First-principles data

harmonic transition-state theory on rev-vdW-DF2 predicts that the reaction NbCp(CO)* → Nb(CO)* + (Cp)* on Si-terminated NbSi2(10-12) (remark: this method missed its lab check on barriers; the surface itself rearranges; the barrier may be too low, as DFT didn't follow the whole path) has a base-10 logarithm of the forward reaction rate constant in s⁻¹ at 200 °C of -17.3, a base-10 logarithm of the forward reaction rate constant in s⁻¹ at 300 °C of -12.0, a base-10 logarithm of the forward reaction rate constant in s⁻¹ at 400 °C of -8.2 and a lg(k_rev/s⁻¹) at 300 °C, site-normalised, unit coverages of 0.0.
harmonic transition-state theory on RPBE//rev-vdW-DF2 predicts that Hacac* → acac* + H* on the Co(0001) surface (Hacac: acetylacetone (enol), acac: acetylacetonate) (remark: the reactant is unbound in this method, so this means little) has a base-10 logarithm of the forward reaction rate constant in s⁻¹ at 200 °C of 7.3, a base-10 logarithm of the forward reaction rate constant in s⁻¹ at 300 °C of 8.4 and a base-10 logarithm of the forward reaction rate constant in s⁻¹ at 400 °C of 9.2.
harmonic transition-state theory on RPBE//rev-vdW-DF2 predicts that Al(CH3)ClI* dissociation to AlClI* + CH3* on Al3Ti(110)-Al has a base-10 logarithm of the forward reaction rate constant in s⁻¹ at 200 °C of 8.2, a base-10 logarithm of the forward reaction rate constant in s⁻¹ at 300 °C of 8.9, a base-10 logarithm of the forward reaction rate constant in s⁻¹ at 400 °C of 9.4, a lg(k_rev/s⁻¹) at 300 °C, site-normalised, unit coverages of 10.1 and a log10 of the reactive sticking probability at 300 °C of -0.5.
harmonic transition-state theory on RPBE//rev-vdW-DF2 gives the reaction cyclo[CH(SiCl)CHCHCHCH]* → cyclo[CH(Si)CHCHCHCH]* + Cl* on Co/Si-terminated CoSi(100) (remark: the saddle has no imaginary mode on a rigid slab; the saddle is mainly another motion than the bond's breaking) a base-10 logarithm of the forward reaction rate constant in s⁻¹ at 200 °C of 8.4, a base-10 logarithm of the forward reaction rate constant in s⁻¹ at 300 °C of 9.2, a base-10 logarithm of the forward reaction rate constant in s⁻¹ at 400 °C of 9.8 and a lg(k_rev/s⁻¹) at 300 °C, site-normalised, unit coverages of 12.4.
harmonic transition-state theory on rev-vdW-DF2 predicts that TaF4* → TaF3* + F* on the N-terminated ε-TaN(10-11) surface (remark: this method missed its lab check on barriers) has a base-10 logarithm of the forward reaction rate constant in s⁻¹ at 200 °C of 8.5, a base-10 logarithm of the forward reaction rate constant in s⁻¹ at 300 °C of 9.4, a base-10 logarithm of the forward reaction rate constant in s⁻¹ at 400 °C of 10.0 and a lg(k_rev/s⁻¹) at 300 °C, site-normalised, unit coverages of 3.6.
harmonic transition-state theory on rev-vdW-DF2 gives the reaction Ir(C2H4)2* → Ir(C2H4)* + C2H4* on Ir(211) (remark: this method missed its lab check on barriers) a base-10 logarithm of the forward reaction rate constant in s⁻¹ at 200 °C of 11.2, a base-10 logarithm of the forward reaction rate constant in s⁻¹ at 300 °C of 11.5, a base-10 logarithm of the forward reaction rate constant in s⁻¹ at 400 °C of 11.7 and a lg(k_rev/s⁻¹) at 300 °C, site-normalised, unit coverages of 4.7.
harmonic transition-state theory on RPBE//rev-vdW-DF2 predicts that the reaction ring-C6* → chain-C6* on Si-terminated PtSi(011) (axes b < a < c) (chain-C6: a chain of bare carbon atoms, ring-C6: a ring of bare carbon atoms) (remark: the surface itself rearranges) has a base-10 logarithm of the forward reaction rate constant in s⁻¹ at 200 °C of 8.5, a base-10 logarithm of the forward reaction rate constant in s⁻¹ at 300 °C of 9.3, a base-10 logarithm of the forward reaction rate constant in s⁻¹ at 400 °C of 9.9 and a 300 °C reverse rate constant, log10(k/s⁻¹) of -6.8.
harmonic transition-state theory on RPBE//rev-vdW-DF2 gives CH3O* → CH3* + O* on Rh(211) a base-10 logarithm of the forward reaction rate constant in s⁻¹ at 200 °C of -2.2, a base-10 logarithm of the forward reaction rate constant in s⁻¹ at 300 °C of 0.5, a base-10 logarithm of the forward reaction rate constant in s⁻¹ at 400 °C of 2.4 and a lg(k_rev/s⁻¹) at 300 °C, site-normalised, unit coverages of -2.6.
harmonic transition-state theory on RPBE//rev-vdW-DF2 gives the reaction AlH2(Cp)* → AlH(Cp)* + H* on Al/Rh-terminated RhAl(110) a base-10 logarithm of the forward reaction rate constant in s⁻¹ at 200 °C of 12.7, a base-10 logarithm of the forward reaction rate constant in s⁻¹ at 300 °C of 12.8, a base-10 logarithm of the forward reaction rate constant in s⁻¹ at 400 °C of 12.8, a lg(k_rev/s⁻¹) at 300 °C, site-normalised, unit coverages of 12.5 and a log10 of the reactive sticking probability at 300 °C of 0.0.
harmonic transition-state theory on r2SCAN+rVV10//rev-vdW-DF2 predicts that the reaction COOH* → CO* + OH* on Mo/Si-terminated tetragonal MoSi2(110) (remark: the same calculation in rev-vdW-DF2 missed its lab check on barriers) has a base-10 logarithm of the forward reaction rate constant in s⁻¹ at 200 °C of 7.0, a base-10 logarithm of the forward reaction rate constant in s⁻¹ at 300 °C of 8.2, a base-10 logarithm of the forward reaction rate constant in s⁻¹ at 400 °C of 9.1 and a lg(k_rev/s⁻¹) at 300 °C, site-normalised, unit coverages of -4.8.
harmonic transition-state theory on RPBE//rev-vdW-DF2 predicts that the elementary step SiI2N(CH3)2* + * → SiIN(CH3)2* + I* on tetragonal WSi2(112) with Si termination has a base-10 logarithm of the forward reaction rate constant in s⁻¹ at 200 °C of 11.9, a base-10 logarithm of the forward reaction rate constant in s⁻¹ at 300 °C of 12.0, a base-10 logarithm of the forward reaction rate constant in s⁻¹ at 400 °C of 12.0 and a lg(k_rev/s⁻¹) at 300 °C, site-normalised, unit coverages of 7.3.
harmonic transition-state theory on optB88-vdW//rev-vdW-DF2 gives the reaction Co(acac)* → Co(CH3C(O)CHC(CH2)O)* + H* on Si-terminated CoSi2(111) (acac: acetylacetonate) (remark: the same calculation in rev-vdW-DF2 missed its lab check on barriers) a base-10 logarithm of the forward reaction rate constant in s⁻¹ at 200 °C of 2.7, a base-10 logarithm of the forward reaction rate constant in s⁻¹ at 300 °C of 4.4, a base-10 logarithm of the forward reaction rate constant in s⁻¹ at 400 °C of 5.7 and a lg(k_rev/s⁻¹) at 300 °C, site-normalised, unit coverages of 2.2.
harmonic transition-state theory on r2SCAN+rVV10//rev-vdW-DF2 gives the reaction CH3CH2CH2* → CH3CHCH2* + H* on Al-terminated θ-CuAl2(001) (remark: the same calculation in rev-vdW-DF2 missed its lab check on barriers) a base-10 logarithm of the forward reaction rate constant in s⁻¹ at 200 °C of 2.0, a base-10 logarithm of the forward reaction rate constant in s⁻¹ at 300 °C of 3.9, a base-10 logarithm of the forward reaction rate constant in s⁻¹ at 400 °C of 5.3 and a lg(k_rev/s⁻¹) at 300 °C, site-normalised, unit coverages of 4.4.
harmonic transition-state theory on rev-vdW-DF2 predicts that the reaction Ti(NH2)CpCl* → TiCpCl* + NH2* on N/Ti-terminated TiN(100) (remark: this method missed its lab check on barriers) has a base-10 logarithm of the forward reaction rate constant in s⁻¹ at 200 °C of -0.6, a base-10 logarithm of the forward reaction rate constant in s⁻¹ at 300 °C of 1.8, a base-10 logarithm of the forward reaction rate constant in s⁻¹ at 400 °C of 3.4 and a lg(k_rev/s⁻¹) at 300 °C, site-normalised, unit coverages of 10.9.
harmonic transition-state theory on optB88-vdW//rev-vdW-DF2 gives the reaction CH2CC* + O* → CHCC* + OH* on Mo(110) (remark: the same calculation in rev-vdW-DF2 missed its lab check on barriers) a base-10 logarithm of the per-site forward rate constant in s⁻¹ at 200 °C and unit coverages of -2.1, a base-10 logarithm of the per-site forward rate constant in s⁻¹ at 300 °C and unit coverages of 0.5, a base-10 logarithm of the per-site forward rate constant in s⁻¹ at 400 °C and unit coverages of 2.3 and a lg(k_rev/s⁻¹) at 300 °C, site-normalised, unit coverages of 7.4.
harmonic transition-state theory on rev-vdW-DF2 predicts that the reaction SiBrI3* → SiBrI2* + I* on Si-terminated Mo3Si(110) (remark: this method missed its lab check on barriers; the barrier may be too low, as DFT didn't follow the whole path; it probably has a faster way to split) has a base-10 logarithm of the forward reaction rate constant in s⁻¹ at 200 °C of 10.7, a base-10 logarithm of the forward reaction rate constant in s⁻¹ at 300 °C of 11.0, a base-10 logarithm of the forward reaction rate constant in s⁻¹ at 400 °C of 11.2, a lg(k_rev/s⁻¹) at 300 °C, site-normalised, unit coverages of 5.7 and a log10 of the reactive sticking probability at 300 °C of 0.0.
harmonic transition-state theory on rev-vdW-DF2 gives splitting of SiH3SiH2SiH2* into SiH3SiH2* + SiH2* on the mixed nickel/silicon-terminated NiSi(111) surface (remark: this method missed its lab check on barriers; the surface itself rearranges) a base-10 logarithm of the forward reaction rate constant in s⁻¹ at 200 °C of 7.6, a base-10 logarithm of the forward reaction rate constant in s⁻¹ at 300 °C of 8.4, a base-10 logarithm of the forward reaction rate constant in s⁻¹ at 400 °C of 8.9 and a lg(k_rev/s⁻¹) at 300 °C, site-normalised, unit coverages of 2.5.
harmonic transition-state theory on RPBE//rev-vdW-DF2 gives CH2CH* → C2H2* + H* on the Al-terminated RuAl(100) surface a base-10 logarithm of the forward reaction rate constant in s⁻¹ at 200 °C of -0.2, a base-10 logarithm of the forward reaction rate constant in s⁻¹ at 300 °C of 1.9, a base-10 logarithm of the forward reaction rate constant in s⁻¹ at 400 °C of 3.3 and a lg(k_rev/s⁻¹) at 300 °C, site-normalised, unit coverages of 5.4.
harmonic transition-state theory on rev-vdW-DF2 predicts that W(C2H4)Br* → W(C2H4)* + Br* on W(110) (remark: this method missed its lab check on barriers) has a base-10 logarithm of the forward reaction rate constant in s⁻¹ at 200 °C of 7.5, a base-10 logarithm of the forward reaction rate constant in s⁻¹ at 300 °C of 8.3, a base-10 logarithm of the forward reaction rate constant in s⁻¹ at 400 °C of 8.9 and a lg(k_rev/s⁻¹) at 300 °C, site-normalised, unit coverages of 11.1.
harmonic transition-state theory on rev-vdW-DF2 gives the reaction Ir(CH2CHCH)* → Ir* + CH2CHCH* on Si-terminated IrSi(011) (axes b < a < c) (remark: this method missed its lab check on barriers; the surface itself rearranges) a base-10 logarithm of the forward reaction rate constant in s⁻¹ at 200 °C of 0.5, a base-10 logarithm of the forward reaction rate constant in s⁻¹ at 300 °C of 2.7, a base-10 logarithm of the forward reaction rate constant in s⁻¹ at 400 °C of 4.2 and a lg(k_rev/s⁻¹) at 300 °C, site-normalised, unit coverages of 5.7.
harmonic transition-state theory on rev-vdW-DF2 gives the reaction Hf(N(CH3)2)2(NH)* → Hf(N(CH3)2)2* + NH* on Hf/N-terminated HfN(100) (remark: this method missed its lab check on barriers; the program warned about an electronic state) a base-10 logarithm of the forward reaction rate constant in s⁻¹ at 200 °C of -8.2, a base-10 logarithm of the forward reaction rate constant in s⁻¹ at 300 °C of -4.5, a base-10 logarithm of the forward reaction rate constant in s⁻¹ at 400 °C of -1.8 and a lg(k_rev/s⁻¹) at 300 °C, site-normalised, unit coverages of 8.2.
harmonic transition-state theory on r2SCAN+rVV10//rev-vdW-DF2 predicts that CCC(CH3)CO* → CCC(CH2)CO* + H* on Ru(10-15) (remark: the same calculation in rev-vdW-DF2 missed its lab check on barriers) has a base-10 logarithm of the forward reaction rate constant in s⁻¹ at 200 °C of 4.8, a base-10 logarithm of the forward reaction rate constant in s⁻¹ at 300 °C of 6.2, a base-10 logarithm of the forward reaction rate constant in s⁻¹ at 400 °C of 7.2 and a lg(k_rev/s⁻¹) at 300 °C, site-normalised, unit coverages of 4.9.
harmonic transition-state theory on optB88-vdW//rev-vdW-DF2 predicts that the PF(a) → F(a) + P(a) dissociation step on the Al/Ni-terminated NiAl(110) facet (remark: the same calculation in rev-vdW-DF2 missed its lab check on barriers; the saddle is mainly another motion than the bond's breaking) has a base-10 logarithm of the forward reaction rate constant in s⁻¹ at 200 °C of 7.4, a base-10 logarithm of the forward reaction rate constant in s⁻¹ at 300 °C of 8.4, a base-10 logarithm of the forward reaction rate constant in s⁻¹ at 400 °C of 9.0 and a lg(k_rev/s⁻¹) at 300 °C, site-normalised, unit coverages of 0.8.
harmonic transition-state theory on optB88-vdW//rev-vdW-DF2 gives the conversion of adsorbed IrCl(CO)3 and adsorbed AlCl3 into adsorbed Ir(CO)3 and adsorbed AlCl4 on Al/Ir-terminated IrAl(110) (remark: the same calculation in rev-vdW-DF2 missed its lab check on barriers; only an estimate, as no saddle converged; further bonds break past the saddle) a base-10 logarithm of the per-site forward rate constant in s⁻¹ at 200 °C and unit coverages of 9.7, a base-10 logarithm of the per-site forward rate constant in s⁻¹ at 300 °C and unit coverages of 10.3, a base-10 logarithm of the per-site forward rate constant in s⁻¹ at 400 °C and unit coverages of 10.7 and a lg(k_rev/s⁻¹) at 300 °C, site-normalised, unit coverages of 8.5.